{"compound": "cubic MgO", "space_group": "Fm-3m", "system": "(Sc_Mg + B_Mg) complex, charge -1, spin 1/2, about Cs symmetry, nucleus: Mg with 6 O at 2.01 to 2.40 Å and 1 B at 2.33 Å, 2.33 Å from the atom with the most spin, mean of 2 alike", "method": "HSE", "remark": "the isotropic part lacks core polarization", "smallest-magnitude principal value of the ²⁵Mg hyperfine tensor [MHz]": -5.00, "principal value of A(²⁵Mg) with the second-largest magnitude [MHz]": -5.05, "²⁵Mg HFC principal component Aii (largest in magnitude) [MHz]": -7.02}
{"compound": "4H-SiC", "system": "(Si_C + Mg_Si) complex, 4H polytype, charge +3, spin 1/2, on the quasi-cubic site of C and the quasi-cubic site of Si, about Cs symmetry, nucleus: Mg with 3 C at 2.15 to 2.52 Å and 3 Si at 2.37 to 2.39 Å, part of the defect, 2.37 Å from the atom with the most spin", "method": "HSE", "remark": "the isotropic part lacks core polarization", "smallest-magnitude principal value of the ²⁵Mg hyperfine tensor [MHz]": -0.10, "principal value of A(²⁵Mg) with the second-largest magnitude [MHz]": -2.56, "²⁵Mg HFC principal component Aii (largest in magnitude) [MHz]": -14.3}